Computed values

formula & symmetry & case & method & remark & result \\
\hline
2H epsilon-GaSe & - & Cd_Ga defect (site 1 of 2), 1 in 16 & LDA & doubtful & total spin magnetic moment of the cell 0.000 μ_B; maximum local spin moment 0.000 μ_B \\
ordered AlTe₀.₂₅Se₀.₅S₀.₂₅ & P3m1, trigonal & Ge_Al defect (site 4 of 4), under +0.75% of biaxial strain in the (0001) plane (on the ordered crystal's own axes), 1 in 16 & PBE+D3(BJ) & doubtful: the moment doesn't fit the electron count, so bands are partly filled on this k-mesh & total spin magnetic moment of the cell 0.779 μ_B; maximum local spin moment 0.118 μ_B \\
WMoSe3Te & P3m1 & neutral W vacancy, 24-atom cell & r²SCAN+rVV10 & doubtful: the moment doesn't fit the electron count, so bands are partly filled on this k-mesh & total spin magnetic moment of the cell 0.750 μ_B; maximum local spin moment 0.136 μ_B \\
α-Si₃N₄ & - & V_Si⁰ defect (site 2 of 2), 28-atom cell & PBEsol & - & total spin magnetic moment of the cell 3.999 μ_B \\
zinc-blende CdTe & F-43m & neutral Cd-on-Te antisite, 32-atom cell & PBE & doubtful: the moment doesn't fit the electron count, so bands are partly filled on this k-mesh & total spin magnetic moment of the cell 1.75 μ_B; maximum local spin moment 0.119 μ_B \\
wulfenite (PbMoO₄) & I4₁/a, tetragonal & V_O⁰ defect, 24-atom cell & PBEsol & - & total spin magnetic moment of the cell 2 μ_B; maximum local spin moment 0.620 μ_B \\
BP & - & V_B⁰ defect in a sheet, 32-atom cell & LDA & - & total spin magnetic moment of the cell 1.002 μ_B; maximum local spin moment 0.234 μ_B \\
LaYAl₂O₆ & R32, rhombohedral & V_Al⁰ defect, 40-atom cell & PBE & - & total spin magnetic moment of the cell 2.999 μ_B; maximum local spin moment 0.363 μ_B \\
Ba2SrTi3O9 & Pm & neutral Ba vacancy, 30-atom cell & HSE06 & doubtful & total spin magnetic moment of the cell 2 μ_B \\
Ti₃NiO₆ & R3, rhombohedral & N_O defect (site 1 of 2), 16.7% N & PBEsol & - & total spin magnetic moment of the cell 1 μ_B; maximum local spin moment 0.964 μ_B \\
ordered Ga₀.₇₅Al₀.₂₅P & P3m1, trigonal & V_P⁰ defect (site 2 of 4), 32-atom cell & MS2 & doubtful & total spin magnetic moment of the cell 0.430 μ_B; maximum local spin moment 0.041 μ_B \\
CaMn₂Sb₂ & P3̄m1, trigonal & Pb_Sb defect, 1 in 12 & PBE & doubtful & total spin magnetic moment of the cell 0.145 μ_B; maximum local spin moment 3.834 μ_B \\
ordered CoSi₀.₂₅Ge₀.₇₅ & R3, rhombohedral & Fe_Co defect (next to 6 Co, 6 Ge and 1 Si), under -1% of biaxial strain in the (0001) plane ({111} on the underlying cubic axes), 6.25% Fe & PBEsol & - & total spin magnetic moment of the cell 0.951 μ_B; maximum local spin moment 0.571 μ_B \\
Al6P3As2Sb & C2 & neutral P vacancy (site 2 of 2), 36-atom cell & revPBE+D3(BJ) & - & total spin magnetic moment of the cell 0.913 μ_B; maximum local spin moment 0.252 μ_B \\
LiHS & Pmc21 & Sb substituting for S (site 1 of 2), 1 in 8 & r2SCAN & - & total spin magnetic moment of the cell 1 μ_B; maximum local spin moment 0.335 μ_B \\
inverse spinel Mg₂SnO₄ & Imma, orthorhombic & Al_Sn defect, 1 in 4 & PBE & - & total spin magnetic moment of the cell 1 μ_B; maximum local spin moment 0.201 μ_B \\